Computed values

Cu2TeSe2 (space group C2/m)
functional: r2SCAN+rVV10
middle principal plasma frequency normalised by the highest: 0.82
solar absorptance of a flat surface: 47 %
visible light transmission (VLT) at 200 nm film thickness: 0.00 %
localized surface plasmon resonance quality factor −ε_1/ε_2 at 555 nm: 0.45
R(555 nm): 55 %
polarization contrast in reflectance at 555 nm: 52 points

Al2SeO6 (space group No. 136), temperature: 300
functional: Boltzmann equation in r2SCAN
r2SCAN direction-averaged lattice thermal conductivity κ_L at room temperature: 37.82 W/(m K)
smallest principal value of the lattice thermal conductivity tensor at room temperature from the Boltzmann transport equation with r²SCAN: 35.52 W/(m K)
κ_ph anisotropy ratio (max/min, 300 K, r2SCAN-BTE): 1.19
⟨Γ/ω⟩ (phonon BTE, r2SCAN, 300 K): 0.63 %
relative coherence contribution to the lattice thermal conductivity at room temperature (BTE, r2SCAN): 1.43 %

SrGeSe2 (space group No. 14)
functional: r²SCAN
magnetic moment: 0.00 μB/atom

BaAg2SnS4 (space group No. 23)
functional: r2SCAN+rVV10
lattice contribution to the thermal conductivity along a at room temperature (Boltzmann transport, r2SCAN functional): 1.02 W/(m K)
phonon thermal conductivity along b at room temperature from r²SCAN Boltzmann transport calculations: 0.68 W/(m K)
κ_L,c(300 K) from DFT (r2SCAN) + phonon BTE: 0.78 W/(m K)
r2SCAN BTE mean free path Λ_50 at 50% thermal conductivity accumulation at room temperature: 24.2 nm
r2SCAN-BTE orientationally averaged lattice thermal conductivity at room temperature in the isotopically pure limit: 0.83 W/(m K)
r2SCAN BTE 4ph share of heat-carrying phonon scattering at room temperature: 20.8 %

BiSb3Te6 (space group Pm)
functional: r2SCAN's bands fitted to HSE06's (with spin-orbit coupling)
band-gap energy of the bands employed, from HSE06 with spin-orbit coupling (SOC): 0.13 eV

LaScZn4 (space group P6/mmm)
functional: r2SCAN with the coupling to phonons
Sommerfeld constant γ from r2SCAN: 12.29 mJ/(mol K²)

RbNi4As3(102) surface (space group No. 123), spin polarization neglected
functional: GGA-PBEsol
WF: 3.98 eV

K2ZrGe2O7 (space group No. 15)
functional: r²SCAN
bulk modulus B: 67 GPa